When PbGeAs₂ [I4̄2d] (at 4 GPa) is calculated with DFT (PBEsol) (remark: doubtful: it relaxed to a cell whose proportions differ from the given one's by over 8%), the V/N is 22.9 Å3/atom.
We ran DFT (PBEsol) on PbZn₂SSe₂ [P3m1] and found that its formation energy per atom is -0.45 eV atom⁻¹.
When Pt₃Pd₂In [Fddd] (-3% biaxial strain in the (001) plane, other dimensions held) is calculated with r2SCAN meta-GGA (remark: doubtful), the E(ε) − E(0) is 45.25 meV atom⁻¹.
We ran r2SCAN+rVV10 on CrF6 [R-3] (at 2 GPa) and found that its cell length a is 4.581 Å, its c-axis lattice parameter is 12.60 Å, its density is 3.611 g/cm^3, its mean NN distance is 1.736 Å, its shortest center-to-vertex distance in the Cr coordination polyhedron is 1.736 Å and its largest Cr–ligand distance in the first coordination shell is 1.736 Å.
We ran r2SCAN meta-GGA on HfZrTi₂V₂Ru₂ [P4̄m2] (remark: not the ground state; doubtful) and found that its bulk modulus K is 156 GPa.
We ran LAK on Pb2HgSnTe4 [P2/m] and found that its V/N is 35.3 Å3/atom.
We ran EAM (force field) on TaCuAl [Imma] (remark: doubtful: it relaxed to a cell whose proportions differ from the given one's by over 8%; without LO-TO splitting) and found that its highest Γ-point phonon frequency is 445 cm^-1.
When W₂B₃ [Imm2] (+0.5% biaxial strain in the (100) plane) is calculated with SevenNet-0 (machine-learned potential), the E(ε) − E(0) is 0.486 meV atom⁻¹ and the average in-plane stress (tensile positive) is 1.537 GPa.
We ran MACE-MPA-0 (machine-learned potential) on Cd6SSeTe4 [Cm] and found that its formation energy per atom is -0.44 eV atom⁻¹.
When AuBiO₂ [P6₃/mmc] is calculated with DFT (PBEsol), the n at 193 nm is 1.667, the extinction coefficient at 193 nm is 1.804 and the n_avg (long-wavelength limit, mean over directions) is 2.639.
We ran SCAN on RbIrS2 [P63/mmc] and found that its directionally averaged hole effective mass (harmonic mean) is 0.871 m_e.
We ran revTPSS on Ga₄NPSb₂ [R3m] and found that its calculated electronic band gap is 0.00 eV.
We ran DFT (PBEsol) on Mo₃Pt₅ [Pmm2] (+2.4% uniaxial strain along [100]) and found that its calculated electronic band gap is 0.00 eV.
We ran MS2 on Lu2SnTe [I-42d] (on the lattice of In2SnTe) and found that its calculated minimum direct band gap is 0.260 eV.
When AgInOS [P2₁/c] is calculated with r2SCAN meta-GGA (remark: doubtful), the directionally averaged hole effective mass (harmonic mean) is 1.421 m_e and the 50th-percentile optical transition energy is 5.422 eV.
When Ni₃In₂Te₂ [C2/m] is calculated with r2SCAN+rVV10, the DOS within ~0.2 eV of EF is 0.448 states/eV per atom.